Formula	Case	Functional	Remark	Result
CHCHCCHCHC adsorbed on Ru(10-11)	-	optB88-vdW//rev-vdW-DF2	the same calculation in rev-vdW-DF2 missed its lab check	formation energy ΔE_f with respect to gaseous CH₄ and H₂ 4.48 eV
F_O defect in a-In-Ga-Zn-O with a cation ratio of In:Ga:Zn = 3:2:1	site: O, original coordination: 3 In (2.08, 2.13, 2.27 Å), Fermi level: CBM, reference states: ½F₂ and ½O₂	r²SCAN	a learned potential made the glass; not checked against measurements; one site in one model	charged-state formation energy (q = +1) -1.46 eV
C2 on Si-terminated NiSi₂(111)	-	r2SCAN+rVV10//rev-vdW-DF2	the same calculation in rev-vdW-DF2 missed its lab check	formation energy ΔE_f with respect to gaseous CH₄ and H₂ 4.89 eV
CN adsorbed on Ni/Si-terminated NiSi(111)	-	optB88-vdW//rev-vdW-DF2	the same calculation in rev-vdW-DF2 missed its lab check	formation energy taking CH₄(g), NH₃(g) and H₂(g) as reference states 2.09 eV
one N atom replacing one O atom in amorphous In-Zn oxide (In:Zn atomic ratio 1:3)	where the host O had bonds of 2.02 Å to Zn and 2.11, 2.11 and 2.45 Å to In, Fermi level at the bottom of the conduction band, with respect to 1/2 N₂ and 1/2 O₂	HISS	a learned potential made the glass; not checked against measurements, and a related check on crystals missed; a single hole may be bound too weakly; one site in one model	charged-state formation energy (q = 0) 4.71 eV
cyclo[CCHCH2CHCHCHCH2CH] adsorbed on Rh(111)	-	optB88-vdW//rev-vdW-DF2	the same calculation in rev-vdW-DF2 missed its lab check	formation energy ΔE_f with respect to gaseous CH₄ and H₂ 6.80 eV
F on O's site in amorphous In-Ga oxide (In:Ga = 1:1)	mean over sites, Fermi level at the conduction band minimum, against ½F2 and ½O2	HSE06 (relaxed in HSE06)	a learned potential made the glass; not checked against measurements; some sites trap no further electrons	charged-state formation energy (q = +1) -0.64 eV
Ru(cyclo[CCHCHCHCH])Cp adsorbed on Al-terminated RuAl(100)	-	rev-vdW-DF2	this method missed its lab check	formation energy w.r.t. Ru(s) + CH₄(g) + H₂(g) 10.08 eV
N_O defect in a-In-Ga-Zn-O with a cation ratio of In:Ga:Zn = 1:3:2	where the host O had bonds of 1.87 Å to Ga and 2.07 and 2.07 Å to In, Fermi level at the bottom of the conduction band, with respect to 1/2 N₂ and 1/2 O₂	HISS	a learned potential made the glass; not checked against measurements, and a related check on crystals missed; one site in one model	charged-state formation energy (q = +1) 7.40 eV; charged-state formation energy (q = -1) 3.96 eV
CH3N(CH2)CH2CN(CH3)CH3 adsorbed on Ni(111)	-	r2SCAN+rVV10//rev-vdW-DF2	the same calculation in rev-vdW-DF2 missed its lab check	formation energy taking CH₄(g), NH₃(g) and H₂(g) as reference states 5.82 eV
SiBr₂Cl on Si-terminated TiSi(210) (b < c < a setting)	-	rev-vdW-DF2	this method missed its lab check; some starts fell apart, so it may be short-lived	ΔE_form (ref. HCl(g), SiH₄(g), HBr(g), H₂(g)) -4.20 eV
interstitial H2O (molecular or as 2 OH) in a-In-Ga-Zn-O with In:Ga:Zn = 3:1:1	at a site beside a void where it rests at charge 0 as a whole molecule, with O bonded to In at 2.33 Å, In at 2.59 Å, Fermi level at the conduction band minimum, against water vapour	HSE06 (relaxed in HSE06)	a learned potential made the glass; not checked against measurements, and a related check on crystals missed; without dispersion; one site in one model	charged-state formation energy (q = 0) -0.53 eV
chlorine-on-oxygen substitutional defect in InGaZnO₄ (amorphous, low density, 5.24 g/cm³)	O position with first-shell Ga at 1.82, 1.89 Å and Zn at 2.03 Å in the undefected host, E_F at the CB minimum, (1/2)Cl₂ and (1/2)O₂ as energy references	r²SCAN	a learned potential made the glass; not checked against measurements; one site in one model	charged-state formation energy (q = +1) 0.95 eV; charged-state formation energy (q = -1) 2.01 eV
interstitial F in amorphous In-Ga-Zn oxide (In:Ga:Zn = 10:1:1)	at a site where it rests at charge -1 as a fluoride ion, with F bonded to In at 2.24 Å, Zn at 2.40 Å, In at 2.51 Å, In at 2.64 Å, Fermi level at the conduction band minimum, against ½F2	r²SCAN	a learned potential made the glass; not checked against measurements; one site in one model	charged-state formation energy (q = -1) -3.19 eV
CH₃CH₂CH₂CH adsorbed on the Al/Rh termination of RhAl(110)	-	r2SCAN+rVV10//rev-vdW-DF2	the same calculation in rev-vdW-DF2 missed its lab check	formation energy ΔE_f with respect to gaseous CH₄ and H₂ 3.25 eV
F interstitial in 3:1:2 (In:Ga:Zn) amorphous In-Ga-Zn oxide	fluoride site at q = -1, bond lengths F–Zn 1.94 Å and F–In 2.18 Å, E_F at the CBM, referenced to ½F₂	HSE06	a learned potential made the glass; not checked against measurements; one site in one model	charged-state formation energy (q = -1) -2.86 eV